Simulation summary

crystal, space group, system, expt., theory, result
Zr4VGe3, I4/mcm, -, -, PET-OMat-S (machine-learned potential), compression modulus 125 GPa
Ni2In-type Mn2Sn, P63/mmc, spins ferromagnetic, Mn2Sn (P63/mmc): saturation moment per atom 0.9 μB, PBEsol, magnetic moment per atom 1.95 Bohr magnetons per atom
NbRh, P4/mmm, -, "band gap 0 eV (L1_0, a metal, no gap)", optB88-vdW, calculated Eg 0.00 eV
HfTiAsP, P63mc, -, -, LDA (VWN), density of states within about 0.2 eV of the Fermi energy 0.313 states/eV per atom
Ba2IrO6, Fm-3m, +3% biaxial strain in the (110) plane, -, HSE06, calculated Eg 0.00 eV
CsCrSO6, P312, spins 120° spiral, -, LDA, calculated Eg 0.19 eV
HfZrVTe6, R3, -, -, r²SCAN+D3(BJ), density of states within about 0.2 eV of the Fermi energy 0.449 states/eV per atom; spin polarisation near the Fermi level 59.20 %; largest single-site spin moment (m_max) 1.954 μ_B
In5As3S3, Pmm2, -, -, PET-MAD-S 1.6 (machine-learned potential), VRH shear modulus G 14.13 GPa; Hill-averaged Young's modulus 37.17 GPa; Voigt-Reuss-Hill Poisson ratio ν_VRH 0.315; longitudinal acoustic velocity (polycrystalline average) 3.325 km/s; polycrystalline transverse sound velocity 1.727 km/s; elastic Debye temperature θD 188.4 K